Calculated properties

Compound  Space group  Functional  E_f [eV per atom]
AuAgCa3  Pm, #6  DFT (r2SCAN)  -0.42
Rh2MnTi  P4/mmm, #123  DFT (r2SCAN)  -0.75
SrNa3B5O10  P-1, #2  DFT (r2SCAN)  -2.62
Y2Zn3Sn3  Pmmm  DFT (r2SCAN)  -0.41
BeAcBrF4  C2/m, #12  DFT (r2SCAN)  -3.65
C16H20N2O2  P2_1, #4  r2SCAN+rVV10  -0.16
AlAu2Ca2  C2/c, #15  DFT (r2SCAN)  -0.74
Bi3Eu4  I-43d, #220  r2SCAN+rVV10  -1.14
BaNi2Sn2  P4/nmm  DFT (r2SCAN)  -0.36
Al5Au3Sr2  Ibam, #72  DFT (r2SCAN)  -0.62
Rh2LaGeN  Cmcm, #63  DFT (r2SCAN)  -0.84
SnIn2Zr9  P4/mmm, #123  DFT (r2SCAN)  -0.33
FeCoSn4  I422  DFT (r2SCAN)  0.14
PaCe3Na3S8  R-3m, #166  r2SCAN+rVV10  -2.02
HfDyF7  P2_1, #4  DFT (r2SCAN)  -4.27
Zn6AuPd5  Cmmm, #65  DFT (r2SCAN)  -0.53
AlZn4  I4/m, #87  DFT (r2SCAN)  0.04
PtIr2Mg3Y2La  Amm2, #38  DFT (r2SCAN)  -0.79
FeYbCaN2  C2/m, #12  DFT (r2SCAN)  -0.98
Pt5Mg2Li  I4/mmm, #139  DFT (r2SCAN)  -0.71
Mo4WV8  Cm, #8  DFT (r2SCAN)  -0.03
NdAsS  Pnma  DFT (r2SCAN)  -1.81
OsNiF6  R-3, #148  r2SCAN+U  -2.03
SnMgK2Br6  P2_1/c, #14  r2SCAN+rVV10  -1.55
CdRbAsF6  P312, #149  DFT (r2SCAN)  -2.39
IrBiCa2O6  P2_1/c, #14  DFT (r2SCAN)  -1.92
AlAuCuTi  F-43m, #216  DFT (r2SCAN)  -0.38
praseodymium titanate  P2_1, #4  DFT (r2SCAN)  -3.57
PbCsAsO4  P2_1/m, #11  DFT (r2SCAN)  -1.63
Al3CuRhNiZr3  P-6, #174  DFT (r2SCAN)  -0.71
Ba2MgGa2  Immm  DFT (r2SCAN)  -0.35
Sn2NiLa8  C2/m, #12  DFT (r2SCAN)  -0.43